At the PBEsol level, MgLuIn3Ga3 in P-4m2 shows a volume of 20.7 Å³/atom.
According to LDA, SrAl2ZrO6 in I-42m has a volume of 9.8 Å³/atom.
At the PBE+D3(BJ) level, InTe in C2/m shows a crystallographic density D_x of 6.656 g/cm^3, an average distance from each atom to its closest neighbor of 2.869 Å, a lattice parameter a of 12.33 Å, a b-axis lattice constant of 4.440 Å, a unit-cell edge length c of 4.705 Å and a lattice parameter β (conventional cell) of 110.1 degrees. Experiment gives InTe (tetragonal, I4/mcm) a density of 6.29 g/cm³.
At the r²SCAN level, TiTa2NbO8 in Immm (+2% uniaxial strain along [100]) shows a longest center-to-vertex distance in the Nb coordination polyhedron of 2.058 Å and an average lateral strain of -0.716 %.
According to MACE-MPA-0 (machine-learned potential), Li4Rh2MgPb in R3m has a bulk modulus B_0 of 54 GPa.
At the LDA level, HfZrTiO6 in P3m1 shows a lattice parameter a of 3.503 Å, a unit-cell edge length c of 8.426 Å, a crystallographic density D_x of 7.668 g/cm^3 and an average distance from each atom to its closest neighbor of 2.088 Å.
According to PBEsol0, Al2AsSb in R3m (+0.75% biaxial strain in the (0001) plane) has a theoretical minimum vertical band gap of 1.760 eV.
According to PBE, RuCoAl2 in Fm-3m has an average electron speed at the Fermi level of 4.718 10⁵ m/s, a Hill-averaged shear modulus G_H of 112.0 GPa, a modulus of elasticity (Hill average) of 281.0 GPa, an elastic constant C11 of 322.2 GPa, an elastic constant C12 of 124.9 GPa and an elastic constant C44 of 121.9 GPa.
At the PBEsol level, Eu2AgCuAs2 in P-6m2 shows a largest on-site spin moment of 6.566 μ_B.
According to PBEsol, NiCu9 in P-6m2 has a net magnetic moment μ of 0.01 μB per atom.
At the LDA level, CdZnSe2 in P3m1 shows a volume of 24.6 Å³/atom.
At the HSE06@PBE level, In2GeSiO7 in Cm (+1.6% biaxial strain in the (100) plane, other dimensions held) shows a theoretical minimum vertical band gap of 3.976 eV.
At the LAK level, AlTaCl8 in P2 (remark: doubtful) shows a harmonic average of the effective mass of holes over crystal directions of 4.849 m_0.
At the r²SCAN level, Pt4GeSi3 in P21 shows a lattice parameter a of 5.674 Å, a b-axis lattice constant of 5.979 Å, a unit-cell edge length c of 7.303 Å, a crystallographic density D_x of 12.56 g/cm^3, an average distance from each atom to its closest neighbor of 2.411 Å and a lattice parameter β (conventional cell) of 90.36 degrees.
At the PBE level, ScVIr6B in F-43m shows an E_form of -0.56 eV per atom.
At the PBE+D3(BJ) level, Mo4SeS7 in Cm (+0.75% biaxial strain in the (001) plane) shows a longest center-to-vertex distance in the Se coordination polyhedron of 2.524 Å and an out-of-plane strain ε_⊥ for the (001) orientation of -0.270 %.